Simulation summary

Calculations on a manganese substitutional in diamond cubic elemental silicon (charge -2, spin 5/2, about Td symmetry, nucleus: Si with 4 Si at 2.35 to 2.36 Å, 7.71 Å from the atom with the most spin, mean of 12 alike) with DFT-HSE06 (remark: the isotropic part lacks core polarization) yield an isotropic HFCC of ²⁹Si of -0.53 MHz and an A_dip(²⁹Si) (A∥ = A_iso + 2A_dip) of -0.10 MHz.

Calculations on an iron interstitial in 4H-carborundum (4H polytype, charge 0, spin 1, about C3v symmetry, nucleus: Si with 4 C at 1.85 to 2.05 Å and 1 Fe at 2.21 Å, 2.21 Å from the atom with the most spin, mean of 3 alike) with DFT-HSE06 (remark: the isotropic part lacks core polarization) yield an isotropic HFCC of ²⁹Si of 14.0 MHz and an A_dip(²⁹Si) (A∥ = A_iso + 2A_dip) of -1.94 MHz.